{"compound": "Pt₃VS₃Se₅", "space_group": "Cm", "system": "atomically thin sheet, 2L", "method": "r2SCAN meta-GGA", "calculated electronic band gap [eV]": 0.3}
{"compound": "Ga₂PSb(110) slab", "space_group": "I4̄2d", "system": "slab thickness = 4.1 Å", "method": "r2SCAN+D3(BJ)", "electron affinity (EA) [eV]": 3.7}
{"compound": "Ga₂AgRhLa(100) slab", "space_group": "P4/nmm", "system": "slab thickness = 8.6 Å", "method": "OFR2", "remark": "doubtful: it includes the strain energy of another functional's geometry", "surface energy per unit area [J m-2]": 1.2}
{"compound": "RuSn2", "space_group": "I4/mcm", "system": "Y substituting for Ru, 1 in 8", "method": "r2SCAN+SOC", "remark": "doubtful: it includes the strain energy of another functional's geometry", "substitution energy E_sub [eV]": -0.4}
{"compound": "GaAu₂BaSi", "space_group": "Cmme", "system": "Ag replacing Au (Ag_Au) (4-fold site), 1/12 substitution", "method": "r2SCAN meta-GGA", "electronic density of states near the Fermi level (within about 0.4 eV) [states/eV per atom]": 0.467}
{"compound": "MnSc₂S₄", "space_group": "C2/m", "system": "Au replacing Mn (Au_Mn), 1/4 substitution", "method": "PET-OMat-S (machine-learned potential)", "substitution energy E_sub [eV]": 1.8}
{"compound": "HfNbTi3C5", "space_group": "I4mm", "system": "(110) surface, 4.4 Å film", "method": "SevenNet-0 (machine-learned potential)", "surface energy per unit area [J m-2]": 1.7}
{"compound": "Mo₃S₃Se₂Te", "space_group": "P3m1", "system": "Sb replacing Te (Sb_Te), 1/4 substitution", "method": "vdW-DF2", "substitution energy E_sub [eV]": 0.7}
{"compound": "Pb3SrO4", "space_group": "Cmmm", "method": "HSE06 hybrid DFT", "remark": "doubtful", "harmonic mean of the directional hole effective masses [m_e]": 0.134}
{"compound": "PdRhLaSi₂(100) slab", "space_group": "I4̄m2", "system": "slab thickness = 6.2 Å", "method": "GGA-PBEsol", "calculated electronic band gap [eV]": 0.0}
{"compound": "AlAu₃Pd₄", "space_group": "I4/mmm", "system": "neutral Au-site vacancy (V_Au) (next to 4 Al and 8 Pd), 32-atom cell, chemical potentials of the pure elements", "method": "GGA-PBEsol", "E_form [eV]": 1.3}
{"compound": "Ag₂RhF₈(001) slab", "space_group": "C2/m", "system": "slab thickness = 8.7 Å", "method": "HSE06 hybrid DFT", "remark": "doubtful", "ionization potential [eV]": 8.5}
{"compound": "AlGa₃N₂P₂(112̄0) slab", "space_group": "R3m", "system": "slab thickness = 8.8 Å", "method": "DFT-LDA", "remark": "doubtful: it includes the strain energy of another functional's geometry", "surface energy per unit area [J m-2]": 0.7}
{"compound": "SnMnSe₄", "space_group": "P1̄", "method": "LDA+SOC", "electronic density of states near the Fermi level (within about 0.4 eV) [states/eV per atom]": 0.447, "largest atomic spin magnetic moment [μ_B]": 2.842, "maximum on-site orbital magnetic moment (absolute value) [μ_B]": 0.037}
{"compound": "ZnMgSe₂(100) slab", "space_group": "Pmn2₁", "system": "slab thickness = 10.2 Å", "method": "HLE17", "electron affinity (EA) [eV]": 4.2}
{"compound": "Ta₅Zr₃C₈", "space_group": "Cm", "system": "neutral Zr-site vacancy (V_Zr) (site 3 of 3), 48-atom simulation cell", "method": "r2SCAN meta-GGA", "average outward displacement of the defect's nearest neighbors [Å]": 0.102, "largest host-atom relaxation distance [Å]": 0.114}